Compound & Case & Theory & Remark & Result \\
\hline
gaseous ethoxytrimethylsilane (SiMe3(OEt)) & Si atom (bonded to O and 3 C), free molecule & RPBE ΔSCF on r2SCAN+rVV10 geometries & - & Si 2p3/2 ionization potential (IP, relative to vacuum, aligned to one experimental line) 106.15 eV; Si 2p3/2 chemical shift referenced to the silicon atom bonded to 4 H in the free SiH4 molecule -0.95 eV \\
uncovered (111) face of CoSi2 with a terminal silicon–cobalt–silicon trilayer & surface Si atom (bonded to 3 Co and 2 Si, and to Cl and Ta of the adsorbate; level with the adsorbate-free surface's top heavy atom) beside reacted TaCl5 (split into Cl3Ta (on Co and Si), Cl (on Si) and Cl (on Co and Si)), areal coverage of 0.91 per square nanometer & RPBE ΔSCF on r2SCAN+rVV10 geometries & its lab check passed, but had no case like this; other products may be lower & binding energy of the Si 2p3/2 photoemission line (zero at the Fermi level, calibrated using one measured line) 99.71 eV; XPS chemical shift of Si 2p3/2 from the substrate component 0.21 eV \\
bare (100)-oriented silicon surface with asymmetric dimers in a primitive (2×2) pattern & surface Si atom (bonded to 3 Si, and to Cl of the adsorbate; 0.3 Å below the adsorbate-free surface's top heavy atom) beside reacted ClF3 (split into Cl (on Si) and 3 × F (on Si)), areal coverage of 0.85 per square nanometer & r2SCAN ΔSCF on r2SCAN+rVV10 geometries & other products may be lower & Si 2p3/2 BE (vs. E_vac of the adsorbate-free surface, one-point calibration to experiment) 105.07 eV; XPS chemical shift of Si 2p3/2 from the substrate component 0.83 eV; initial-state term of ΔEB(Si 2p3/2) relative to the substrate line 0.57 eV; final-state contribution to the Si 2p3/2 core-level shift relative to the substrate peak 0.26 eV \\
hydroxyl-terminated α-Al2O3(0001) at a bridging OH coverage of 15.3 nm⁻² & Si atom (in C4H12NSi; bonded to 2 H and N, and to O of the surface) of the adsorbed product of the step O-H* + SiH2(NEt2)2 → O-SiH2(NEt2)* + HNEt2, areal coverage of 0.73 per square nanometer & PBEsol ΔSCF on r2SCAN+rVV10 geometries & its lab check passed, but had no case like this; the product may have lower forms & Si 2p3/2 BE (vs. E_vac of the adsorbate-free surface, one-point calibration to experiment) 105.43 eV \\